Computed values

* formation of Ir(SiH2Cl)Cl4 from IrCl3 and SiH2Cl2 by gas-phase oxidative addition: ωB97X-D3(BJ) Hirshfeld charge on the Ir in the first reactant 0.28 e, Si-Cl distance (reacting bond in the second reactant) 2.04 Å, Si-Cl Mayer bond order (reacting bond in the second reactant) 1.18, Hirshfeld charge on the Si in the second reactant 0.35 e